DFT results

| formula | case | method | dav(Ni–O_ligand) [angstrom] | d_avg(Ni–OH) [angstrom] | d_avg(Ni–OH₂) [angstrom] | no. of H-bonds donated to outer H₂O | hydrogen-bond number NHB (donor: outer waters, acceptor: solute) |
|---|---|---|---|---|---|---|---|
| [Ni(H₃SiO₄)(OH)(H₂O)₄](aq) | octahedral, triplet, ligand bound by 1 O, protonated at O ×3; ligand, in any protonation state: silicate | B3LYP-D4/C-PCM with 12 explicit outer waters | 2.084 | 2.055 | 2.134 | 10 | 6 |